Calculated properties

We ran RPBE//rev-vdW-DF2 on CH3NCH2CHN(CH2)CH3 on Ni/Si-terminated NiSi(111) (remark: the same calculation in rev-vdW-DF2 missed its lab check) and found that its formation energy relative to CH4(g), NH3(g) and H2(g) is 6.28 eV.

We ran r2SCAN+rVV10 on BMe3 adsorbed on bare Ru(0001) (coverage 0.99 per nm², intact) and found that its surface deformation energy is 0.18 eV, its deformation energy of the adsorbate is 1.32 eV, its interaction energy of the deformed adsorbate and surface is -2.87 eV and its ΔEc,nl on adsorption (nonlocal dispersion term) is -0.60 eV.

When the surface reaction TiI2(ads) + H(ads) → TiI(ads) + HI(ads) on γ-TiAl(110), Al-terminated is calculated with optB88-vdW//rev-vdW-DF2 (remark: the same calculation in rev-vdW-DF2 missed its lab check; only an estimate, as no saddle converged), the reaction barrier referenced to the separately adsorbed reactants is 2.37 eV.

We ran DFT (r2SCAN) on interstitial O at an asymmetric Σ33 GB in bcc Mo, 33.6° (-2 -13 5)/(-3 -3 2) (MLFF-screened site, rank 37 out of 90 counting from the most stable, areal solute concentration 0.72 atoms/nm²) (remark: not checked against measurements) and found that its energy change on moving the solute from its most stable site in bulk Mo to this site (negative if bound) is -1.77 eV.